r²SCAN predicts that the (010) surface of Bi2AsS2 [C2/m] (6.1 Å film) has a surface formation energy of 0.57 J/m². HSE06 predicts that a (0 0 1)-oriented surface of Sr2SiO4 [Fddd] (16.1-Å-thick slab) has a surface formation energy of 0.73 J/m². GGA-PBEsol gives a (0 0 1)-oriented surface of ullmannite-type IrSbSe [P213] (9.3-Å-thick slab) a surface formation energy of 1.27 J/m². PET-OMAD-S (machine-learned potential) gives the (11-20) surface of Sc4Zn3Al [R-3m] (9.4 Å film) a surface formation energy of 1.35 J/m². GGA-PBEsol predicts that the (001) surface of CaIrGaAl [C2/m] (14.2 Å film) has a surface formation energy of 1.17 J/m². r²SCAN+D3(BJ) predicts that a (1 0 0)-oriented surface of Ba2YO3F [P4/nmm] (10.8-Å-thick slab) has a surface formation energy of 0.83 J/m². PET-OMAD-S (machine-learned potential) gives the (001) surface of Au2Al [I41/amd] (17.1 Å film) a surface formation energy of 0.71 J/m². GGA-PBEsol predicts that the (10-10) surface of ZrPo [P63/mmc] (9.8 Å film) has a surface formation energy of 0.76 J/m². optB88-vdW predicts that a (0 1 0)-oriented surface of Ba3Ge4 [Immm] (5.0-Å-thick slab) (remark: doubtful: it includes the strain energy of another functional's geometry) has a surface formation energy of 0.78 J/m². GGA-PBEsol gives a (1 0 1)-oriented surface of V4CrIr5 [P4/mmm] (10.7-Å-thick slab) a surface formation energy of 3.13 J/m². r²SCAN+SOC predicts that a (10-11)-oriented surface of Ag2Cu5 [R-3m] (11.5-Å-thick slab) (remark: doubtful: it includes the strain energy of another functional's geometry) has a surface formation energy of 1.12 J/m². HSE06 predicts that a (0 0 1)-oriented surface of Au6CuAl2 [Fmmm] (12.4-Å-thick slab) (remark: doubtful: it includes the strain energy of another functional's geometry) has a surface formation energy of 1.04 J/m². PET-OMAD-S (machine-learned potential) predicts that a (0 1 0)-oriented surface of Cu2InSeS2 [Cc] (5.8-Å-thick slab) has a surface formation energy of 0.50 J/m². GGA-PBEsol predicts that a (0 0 1)-oriented surface of CaAgGe2 [Pnma] (11.1-Å-thick slab) has a surface formation energy of 0.50 J/m². GGA-PBEsol gives a (0 1 0)-oriented surface of BaCaNi [P21/m] (8.3-Å-thick slab) a surface formation energy of 0.59 J/m². HSE06 predicts that a (11-20)-oriented surface of RbCdIrCl6 [P312] (6.5-Å-thick slab) has a surface formation energy of 0.31 J/m².